Compound, Space group, Theory, Remark, Energy of mixing from TiCu3 and TiCo3 in the Pm-3m structure [meV/atom]
Ti2Co5Cu intermetallic, "I4/mmm, #139", MACE-MPA-0 (machine-learned potential), doubtful: the cell and its end members may not have kept one structure, -38.42